DFT results

| Crystal | Space group | Functional | Calculated E$_{g}$^dir (G0W0+SOC) [eV] | Calculated difference between the direct and fundamental band gaps (G0W0+SOC) [eV] |
|---|---|---|---|---|
| zinc acetylide | P4$_{2}$/mnm | G0W0@r2SCAN (with r2SCAN's spin-orbit coupling added) | 4.81 | 0.23 |
| CaHg$_{2}$Sb$_{2}$ | I4$_{1}$/amd | G0W0@r2SCAN (with r2SCAN's spin-orbit coupling added) | 0.92 | 0.04 |
| aluminum antimonide | P4$_{2}$/mnm | G0W0@r2SCAN (with r2SCAN's spin-orbit coupling added) | 1.58 | 0.20 |
| tin diselenide | R$\bar{3}$m | G0W0@r2SCAN (with r2SCAN's spin-orbit coupling added) | 1.36 | 0.20 |
| LaBiO4 | Cmc21 | G0W0@r2SCAN (with r2SCAN's spin-orbit coupling added) | 2.69 | 0.04 |
| Sr$_{2}$ScSbO$_{6}$ | P2$_{1}$/c | G0W0@r2SCAN (with r2SCAN's spin-orbit coupling added) | 6.57 | 0.00 |
| Mg$_{2}$BeSi$_{3}$P$_{6}$ | I$\bar{4}$2d | G0W0@r2SCAN | 2.26 | 0.00 |
| MgBe$_{3}$Se$_{4}$ | Pmn2$_{1}$ | G0W0@r2SCAN (with r2SCAN's spin-orbit coupling added) | 5.01 | 0.13 |
| aluminum monoxycarbide | I$\bar{4}$2d | G0W0@r2SCAN | 3.83 | 0.45 |
| monoclinic GaAlO3 | C2/m | G0W0@r2SCAN (with r2SCAN's spin-orbit coupling added) | 6.34 | 0.13 |
| MgSi$_{2}$B$_{6}$ | R3m | G0W0@r2SCAN | 3.32 | 0.21 |
| MoSiN$_{4}$ | P$\bar{6}$m2 | G0W0@r2SCAN (with r2SCAN's spin-orbit coupling added) | 2.57 | 0.64 |